Computed values

* TiRuSi (Pnma), r2SCAN structure, axes b < a < c: r2SCAN with spin–orbit coupling + Boltzmann transport with a constant relaxation time (remark: the same calculation in r2SCAN missed its lab check on Hall coefficients for a constant mean free path; the mean Hall coefficient's sign depends on the scattering that is assumed) low-field ordinary Hall constant at 295 K for a field applied along the a direction (positive if hole-like) 20.1 ×10⁻¹⁰ m³/C, ordinary Hall coefficient R0 at 295 K in a weak field parallel to b (negative for electron-like carriers) -9.85 ×10⁻¹⁰ m³/C, low-field ordinary Hall coefficient RH at 295 K for B ∥ c -3.05 ×10⁻¹⁰ m³/C, ordinary ⟨RH⟩ (295 K, B → 0, orientation average) 2.40 ×10⁻¹⁰ m³/C